- RbScO₂ in P6₃/mmc: r2SCAN elastic constant C11 227 GPa, elastic constant C12 69.0 GPa, elastic constant C13 38.6 GPa, elastic constant C33 215 GPa, elastic constant C44 41.0 GPa
- Mg₂MnB₆ in Pbam: r2SCAN elastic constant C11 497 GPa, elastic constant C12 84.6 GPa, elastic constant C13 40.6 GPa, elastic constant C22 482 GPa, elastic constant C23 34.9 GPa, elastic constant C33 337 GPa
- MnInTaO₆ in P4₂nm: r2SCAN+U elastic constant C11 284 GPa, elastic constant C12 195 GPa, elastic constant C13 154 GPa, elastic constant C33 438 GPa, elastic constant C44 97.1 GPa, elastic constant C66 208 GPa
- NbS₂ in Cmcm: r2SCAN+rVV10 elastic constant C44 13.0 GPa, elastic constant C55 13.2 GPa, elastic constant C66 64.3 GPa
- Mg₈Rh₄B in Fd3̄m: r2SCAN elastic constant C11 125 GPa, elastic constant C12 61.2 GPa, elastic constant C44 29.8 GPa
- MgGe(PO4)2 in C2/m: r2SCAN elastic constant C11 196 GPa, elastic constant C12 92.2 GPa, elastic constant C13 36.5 GPa, elastic constant C22 360 GPa, elastic constant C23 52.0 GPa, elastic constant C33 134 GPa
- Y3CuSi3 in C2/m: r2SCAN elastic constant C44 85.7 GPa, elastic constant C55 58.6 GPa, elastic constant C66 71.6 GPa, elastic constant C15 -3.8 GPa, elastic constant C25 6.3 GPa, elastic constant C35 4.3 GPa
- CuGa2GeO6 in P1: r2SCAN elastic constant C24 49.6 GPa, elastic constant C25 -0.7 GPa, elastic constant C26 7.7 GPa, elastic constant C34 36.1 GPa, elastic constant C35 -15.2 GPa, elastic constant C36 8.6 GPa
- PtAlSn in F4̄3m: r2SCAN elastic constant C11 178 GPa, elastic constant C12 111 GPa, elastic constant C44 41.3 GPa
- C₅H₈ClN₃ in C2/m: r2SCAN+rVV10 elastic constant C46 -1.1 GPa
- Sr₂ScGaO₅ in Cmc2₁: r2SCAN elastic constant C44 62.3 GPa, elastic constant C55 55.2 GPa, elastic constant C66 71.5 GPa
- Cu3Cr2O8 in P-1: r2SCAN+U elastic constant C44 42.3 GPa, elastic constant C55 33.9 GPa, elastic constant C66 48.8 GPa, elastic constant C14 -5.5 GPa, elastic constant C15 30.9 GPa, elastic constant C16 -8.3 GPa
- SrTeO₃·H₂O in P2₁/c: r2SCAN+rVV10 elastic constant C44 12.2 GPa, elastic constant C55 23.9 GPa, elastic constant C66 10.3 GPa, elastic constant C15 -2.3 GPa, elastic constant C25 -5.6 GPa, elastic constant C35 6.0 GPa
- Ca₂MgIr₂In₃ in Cm: r2SCAN elastic constant C11 92.7 GPa, elastic constant C12 42.8 GPa, elastic constant C13 44.3 GPa, elastic constant C22 105 GPa, elastic constant C23 73.6 GPa, elastic constant C33 108 GPa
- Ti₁₉O₃₀ in P1: r2SCAN+U elastic constant C24 -9.2 GPa, elastic constant C25 7.1 GPa, elastic constant C26 2.4 GPa, elastic constant C34 4.9 GPa, elastic constant C35 2.0 GPa, elastic constant C36 -1.3 GPa
- Mg2PdAu in P4/mmm: r2SCAN elastic constant C11 119 GPa, elastic constant C12 87.5 GPa, elastic constant C13 88.9 GPa, elastic constant C33 116 GPa, elastic constant C44 59.9 GPa, elastic constant C66 59.9 GPa